Calculated properties

Crystal & System & Method & Remark & Result \\
\hline
an isolated pair of neutral Be and Si atoms & lowest electronic state found, classical scattering by the repulsive part of the potential, by centre-of-mass energy & scalar-relativistic LDA & not checked against measurements & momentum-transfer cross section (at 100 eV) 1.55 Å²; momentum-transfer cross section (at 300 eV) 0.750 Å²; momentum-transfer cross section (at 1000 eV) 0.283 Å²; momentum-transfer cross section (at 3000 eV) 0.0897 Å² \\
isolated system of one neutral tin atom and one neutral bismuth atom & lowest electronic state found, classical scattering by the repulsive part of the potential, by centre-of-mass energy & scalar-relativistic MP2 & not checked against measurements & momentum-transfer cross section (at 100 eV) 5.97 Å²; momentum-transfer cross section (at 300 eV) 3.97 Å² \\
isolated system of one neutral titanium atom and one neutral ruthenium atom & lowest electronic state found, classical scattering by the repulsive part of the potential, by centre-of-mass energy & scalar-relativistic r2SCAN & not checked against measurements & momentum-transfer cross section (at 100 eV) 3.54 Å²; momentum-transfer cross section (at 300 eV) 2.34 Å²; momentum-transfer cross section (at 1000 eV) 1.34 Å²; momentum-transfer cross section (at 3000 eV) 0.684 Å² \\
isolated system of one neutral lithium atom and one neutral arsenic atom & lowest electronic state found, classical scattering by the repulsive part of the potential, by centre-of-mass energy & scalar-relativistic LDA & not checked against measurements & momentum-transfer cross section (at 100 eV) 1.66 Å²; momentum-transfer cross section (at 300 eV) 0.864 Å²; momentum-transfer cross section (at 1000 eV) 0.344 Å²; momentum-transfer cross section (at 3000 eV) 0.130 Å² \\
an isolated pair of neutral Rb and Sr atoms & lowest electronic state found, classical scattering by the repulsive part of the potential, by centre-of-mass energy & scalar-relativistic r2SCAN & not checked against measurements & momentum-transfer cross section (at 100 eV) 5.33 Å²; momentum-transfer cross section (at 300 eV) 3.11 Å²; momentum-transfer cross section (at 1000 eV) 1.57 Å²; momentum-transfer cross section (at 3000 eV) 0.822 Å² \\
an isolated pair of neutral Sn and W atoms & lowest electronic state found, classical scattering by the repulsive part of the potential, by centre-of-mass energy & scalar-relativistic CCSD(T) & not checked against measurements & momentum-transfer cross section (at 100 eV) 5.58 Å² \\
isolated system of one neutral manganese atom and one neutral molybdenum atom & lowest electronic state found, classical scattering by the repulsive part of the potential, by centre-of-mass energy & scalar-relativistic PBE0 & not checked against measurements & momentum-transfer cross section (at 100 eV) 3.50 Å²; momentum-transfer cross section (at 300 eV) 2.31 Å²; momentum-transfer cross section (at 1000 eV) 1.34 Å²; momentum-transfer cross section (at 3000 eV) 0.703 Å² \\
isolated system of one neutral xenon atom and one neutral bismuth atom & lowest electronic state found, classical scattering by the repulsive part of the potential, by centre-of-mass energy & scalar-relativistic MP2 & not checked against measurements & momentum-transfer cross section (at 100 eV) 6.64 Å²; momentum-transfer cross section (at 300 eV) 4.21 Å² \\
an isolated pair of neutral Kr and Au atoms & lowest electronic state found, classical scattering by the repulsive part of the potential, by centre-of-mass energy & scalar-relativistic Hartree-Fock & not checked against measurements & momentum-transfer cross section (at 100 eV) 5.15 Å²; momentum-transfer cross section (at 300 eV) 3.34 Å²; momentum-transfer cross section (at 1000 eV) 1.92 Å²; momentum-transfer cross section (at 3000 eV) 1.05 Å² \\
isolated system of two neutral selenium atoms & lowest electronic state found, classical scattering by the repulsive part of the potential, by centre-of-mass energy & scalar-relativistic LDA & not checked against measurements & momentum-transfer cross section (at 100 eV) 4.13 Å²; momentum-transfer cross section (at 300 eV) 2.55 Å²; momentum-transfer cross section (at 1000 eV) 1.41 Å²; momentum-transfer cross section (at 3000 eV) 0.735 Å² \\
isolated system of one neutral copper atom and one neutral antimony atom & lowest electronic state found, classical scattering by the repulsive part of the potential, by centre-of-mass energy & scalar-relativistic MP2 & not checked against measurements & momentum-transfer cross section (at 100 eV) 4.35 Å²; momentum-transfer cross section (at 300 eV) 2.82 Å² \\
isolated system of one neutral silicon atom and one neutral rhodium atom & lowest electronic state found, classical scattering by the repulsive part of the potential, by centre-of-mass energy & scalar-relativistic PBE0 & not checked against measurements & momentum-transfer cross section (at 100 eV) 3.57 Å²; momentum-transfer cross section (at 300 eV) 2.24 Å²; momentum-transfer cross section (at 1000 eV) 1.13 Å²; momentum-transfer cross section (at 3000 eV) 0.545 Å² \\